DFT results

According to rev-vdW-DF2, Cu(111) with adsorbed BHOC(CH<sub>3</sub>)(CHC(CH<sub>3</sub>)(O)) (remark: some starts fell apart, so it may be short-lived) has a closest B(ads)–Cu(surf) contact of 2.11 angstrom, a closest H(ads)–Cu(surf) contact of 1.81 angstrom, a B–H bond distance in the adsorbate of 1.27 angstrom, a B–O bond distance in the adsorbate of 1.40 angstrom, a r<sub>max</sub>(O–C), adsorbate-internal bonds of 1.36 angstrom and a longest C-C bond length in the adsorbate of 1.51 angstrom.
At the rev-vdW-DF2 level, atomic B adsorbed on Al-terminated θ-CuAl2(001) shows a closest B(ads)–Cu(surf) contact of 2.08 angstrom and a closest B(ads)–Al(surf) contact of 2.17 angstrom.